{"compound": "melt-quenched amorphous Zr₅IrN₄", "method": "DFT (r2SCAN)", "remark": "a learned potential made the glass; not converged", "thermopower at 300 K [μV K⁻¹]": -0.9}
{"compound": "amorphous zirconium-tungsten-boron-phosphorus (69 at.% Zr, 19 at.% W, 7 at.% B and 5 at.% P)", "method": "DFT (r2SCAN)", "remark": "a learned potential made the glass; not converged", "thermopower at 300 K [μV K⁻¹]": 2.8}
{"compound": "amorphous Ti30Mg28Zr23N19", "method": "DFT (r2SCAN)", "remark": "a learned potential made the glass; some cells are partly ordered; not converged", "thermopower at 300 K [μV K⁻¹]": 3.7}
{"compound": "amorphous copper-lanthanum-aluminum (64 at.% Cu, 23 at.% La and 13 at.% Al)", "method": "DFT (r2SCAN)", "remark": "a learned potential made the glass; not converged", "thermopower at 300 K [μV K⁻¹]": -0.4}